Computed values

single gas-phase pair of neutral Li and Al atoms, lowest electronic state found, head-on collision, by centre-of-mass energy; scalar-relativistic r²SCAN (remark: not checked against measurements); distance of closest approach at 1 eV: 1.778 Å; distance of closest approach at 3 eV: 1.517 Å; distance of closest approach at 10 eV: 1.138 Å; distance of closest approach at 30 eV: 0.830 Å; distance of closest approach at 100 eV: 0.576 Å; distance of closest approach at 300 eV: 0.3737 Å
gas-phase ion-pair formation e⁻ + IrCp(N2) → IrCp⁻ + N2⁺ + e⁻; ωB97M-V//ωB97X-D3(BJ) (remark: not checked against measurements); minimum energy thermochemically required for the reaction at 0 K: 16.25 eV
gas-phase dissociative electron attachment e⁻ + Ta(NtBu)Cl → TaCl⁻ + NtBu; PBE0-D3(BJ)//ωB97X-D3(BJ) (remark: not checked against measurements; includes a large, rough spin-orbit shift); minimum energy thermochemically required for the reaction at 0 K: 4.74 eV
reaction H2O2 + Ge(SiH3)(OSiH3)3 → H2O + Ge(OSiH3)4 in aqueous solution, undissociated molecules at 1 mol/L in pure water, no explicit solvent; r²SCAN-D4/SMD//B3LYP-D4 (remark: checked against only a few measurements); Gibbs free energy of reaction at 25 °C: -426.0 kJ mol⁻¹
a-HfO2 (6.7 OH/nm²), reaction [CH3S]* + Hf(NMe2)4 → NMe2* + [CH3S]Hf(NMe2)3 (Hf(NMe2)4 = tetrakis(dimethylamido)hafnium) at a full inhibitor layer of methanethiol (bound by MeSH + OH* → CH3S* + H2O; 3.3 per nm²), 1.19 nm² cell; ωB97M-V//r²SCAN+rVV10 (remark: not checked against measurements; one patch of a glass that a learned potential made); final-state energy with products adsorbed, relative to reactants at infinite separation: -1.06 eV
amorphous InGaZnO4 of low density (5.24 g/cm³), O atom (bonded to 1 In, 2 Ga and 1 Zn at 1.89 to 2.42 Å), defect-free, quenched sample 2; LAK on r²SCAN geometries (remark: such values missed their lab check; a learned potential made the glass); NQCC C_Q for ¹⁷O: -2.54 MHz
methyl-terminated amorphous SiO2 with residual OH (2.8 Si-CH3 and 1.4 OH per nm²), a model of SiOCH, bis(cyclopentadienyl)ruthenium adsorbed on a full inhibitor layer of acetic acid (bound by AcOH + OH* → C2H3O2* + H2O; 0.7 per nm²), 1.45 nm² cell; transition-state theory on optB88-vdW//r²SCAN+rVV10 (remark: not checked against measurements; one patch of a glass that a learned potential made; the slab may have a lower form; with estimated vibrations); molecular desorption activation energy from the local Arrhenius slope at 250 °C: 0.62 eV; base-10 logarithm of the rate constant for desorption of the intact molecule in s⁻¹ at 150 °C: 8.9; base-10 logarithm of the rate constant for desorption of the intact molecule in s⁻¹ at 250 °C: 10.4; base-10 logarithm of the rate constant for desorption of the intact molecule in s⁻¹ at 350 °C: 11.3
amorphous In-Ga-Zn oxide (In:Ga:Zn = 1:1:2), Ga atom (bonded to 4 O at 1.80 to 1.88 Å), defect-free, quenched sample 1; DFT-r2SCAN (remark: such values missed their lab check; a learned potential made the glass); ⁷¹Ga quadrupole coupling C_Q (eQV_zz/h): 19.8 MHz; quadrupolar asymmetry parameter ηQ: 0.76
Ru(0001) surface with a 1/4 ML p(2×2) oxygen adlayer in hcp hollow sites, C atom (bonded to 3 H and C) of intact adsorbed Si(nPr)Cl3, coverage 0.99 per nm²; r²SCAN ΔSCF on r²SCAN+rVV10 geometries (remark: its lab check passed, but had no case like this; at best metastable, as a reacted form is lower); binding energy of the C 1s photoemission line (zero at the Fermi level, calibrated using one measured line): 284.24 eV
NH2/NH-terminated amorphous Si3N4 (4.3 NH2/nm², 4.3 NH/nm²), reaction N-H* + HfCl4 → N-HfCl3* + HCl at a full inhibitor layer of HCOOH (bound by HCOOH + NH2* → CHO2* + NH3; 4.3 per nm²), less one molecule per cell,, 1.16 nm² cell; optB88-vdW//r²SCAN+rVV10 (remark: not checked against measurements; its edge-sharing tetrahedra may be unusually reactive; one patch of a glass that a learned potential made; the slab has a lower form); ΔE‡ relative to the separated reactants: -0.01 eV; reaction barrier from the adsorbed state: 1.49 eV; TS energy on the inhibited surface relative to that on the uninhibited surface, each at its best site: 1.21 eV; final-state energy with products adsorbed, relative to reactants at infinite separation: -0.22 eV; E(separated products) − E(separated reactants): 0.31 eV
gas-phase reaction AlH3(N(CH3)3) → AlH3 + N(CH3)3; CCSD(T)//PBE0-D3(BJ) (remark: the same calculation in ωB97M-V missed its lab check); molar reaction enthalpy at 298 K: 138.4 kJ mol⁻¹
tetragonal Zr2Si (I4/mcm), interstitial Si (Si_i); RPBE (remark: the same calculation in r2SCAN missed its lab check on diffusion in compounds; a lower path may exist); migration barrier in the basal plane: 1.35 eV; sum of defect formation energy and basal-plane migration barrier, stoichiometric crystal at 300 °C: 5.07 eV; diffusion barrier within the basal plane with the lowest metastable state along the pathway as the energy zero: 1.28 eV
H-decorated O vacancy near the interface of amorphous Al2O3 on amorphous InGaZnO4, 6.6 Å into the amorphous InGaZnO4 from interface 2; DFT-HSE06 (remark: one site in one model; shallow levels aren't counted; the passivant doesn't stay bonded at the defect; includes a wider rearrangement of the stack); stable charge state at the a-InGaZnO4 VBM: 3 e; charge state of lowest formation energy at the conduction band minimum of amorphous InGaZnO4: 1 e
a-In-Ga-O (cation ratio In:Ga = 3:1), O atom (bonded to 3 In and 1 Ga at 1.88 to 2.39 Å), defect-free, quenched sample 2; r²SCAN with semicore states (remark: such values missed their lab check; a learned potential made the glass); NQCC C_Q for ¹⁷O: -2.99 MHz
gallium-doped tetragonal Hf0.5Zr0.5O2 (space group P42/nmc) with Ga on 6.25% of its cation sites and compensating vacancies on 1.56% of its O sites, clamped to the polar phase's (111) plane at +3% biaxial strain, in its own lowest orientation, one quasi-random Hf15Zr15Ga2O63 cell; DFT (LDA) (remark: the same calculation in r2SCAN+rVV10 missed its lab check; the tetragonal cell is distorted, and is tetragonal only on average); excess energy over the monoclinic thin film: 18.4 meV per formula unit
clean TiN(100) surface, reaction [C4H9S]* + WF6 → F* + [C4H9S]WF5 at a full inhibitor layer of butanethiol (bound by BuSH → C4H9S* + ½ H2; 5.6 per nm²), less one molecule per cell,, 1.78 nm² cell, gas at 10 Pa; transition-state theory on rev-vdW-DF2//r²SCAN+rVV10 (remark: not checked against measurements; an unconfirmed saddle; other bonds change too; the reference layer relaxed to a lower form; with estimated vibrations); log10 of the net rate per site in s⁻¹ at 250 °C, ignoring competing reactions: -4.3; log10 of the net rate per site in s⁻¹ at 400 °C, ignoring competing reactions: -3.5; log10 of the net rate per site in s⁻¹ at 550 °C, ignoring competing reactions: -3.0